Q: What does r²SCAN molecular dynamics give for the recoil ejection of CuCl from the surface of initially clean Cu(100) with 1.0 Cl atoms added per nm² (kick along the outward normal to the group CuCl as a whole with ligands that it shared with its neighbours, which has 8 Cu-Cu and 3 Cl-Cu bonds to the surface and whose Cu lies 1.67 Å below the highest atom, 1.01 nm² cell at 0 K, one trajectory after a recoil of 5.193 eV)?
A: The largest displacement in the slab (as the CuCl comes clear) is 0.11 Å.

Task: estimate the r²SCAN molecular dynamics result for the recoil ejection of HF from the surface of rearranged form of amorphous SiO2 with free OH, then modified (added HF: 5.5 per nm²) (kick along the outward normal to the group HF as a whole, which has no covalent bonds to the surface and whose F lies 2.78 Å below the highest atom, 1.45 nm² cell at 0 K, one trajectory after a recoil of 1.144 eV) (remark: may be off, as the trajectory didn't conserve energy well; a learned potential made the glass).
Answer: largest displacement in the slab (as the HF comes clear) 0.60 Å